First-principles data

With r²SCAN, we obtain for Te solute atom at the [001] symmetric tilt Σ5 (210) grain boundary in face-centred cubic Cu (solute swapped for a Cu atom 2.6 Å from the plane of the boundary, one per 0.86 nm² of boundary area) (remark: this method missed its lab check) an energy change on moving the solute from a substitutional site in bulk Cu to the segregation site of -0.19 eV.
Calculations on the Cu(111)/bcc Ta(110) CSL heterointerface containing Sn (0.78 nm² of interface per solute atom, supercell with 14:10 surface cells, rotation angle 10.2°, in-plane strains in Ta of 3.1% and -2.7%) with RPBE (remark: not checked against measurements; an idealized interface, with no sites tried inside the Ta) yield a minimum segregation energy over all sites, relative to a substitutional site in bulk Cu (negative if bound) of -0.48 eV.